Crystal, Case, Method, Remark, d_min(O_ads-Ta_surf) [angstrom]
"atomic O adsorbed on θ-TaN(0001), with a full layer of NH in the places of the next N", surface concentration 1.12E14 cm-2, r2SCAN+rVV10, the program warned about an electronic state; an idealized termination; a bond of the surface opens, 1.73